First-principles data

When PH2 adsorbed on Al-terminated NiAl(100) is calculated with rev-vdW-DF2, the shortest bond from adsorbate P to surface Al is 2.42 Å and the P-H bond length within the adsorbate is 1.43 Å.